Simulation summary

Task: estimate the PET-MAD-S 1.6 (machine-learned potential) result for SrLa2Al2Ge4 (space group P1, No. 1) (ordered P1 structure).
Answer: cell volume per atom 23.7 Å³/atom

Task: estimate the PBEsol+DMFT result for Nb4W (space group I4/m, No. 87).
Answer: maximum long-time d-shell magnetic moment in the paramagnetic phase 0.115 μB, maximum short-time (τ = 0) d-shell moment 1.733 μB and mass enhancement m*/m 1.096

Task: estimate the HSE06 result for VNi2 (space group I4/mmm, No. 139) (remark: without LO-TO splitting).
Answer: ω_max(Γ) 291 1/cm

Task: estimate the r²SCAN result for Mg5S3Se2 (space group Cm).
Answer: CBM effective mass 0.25 m₀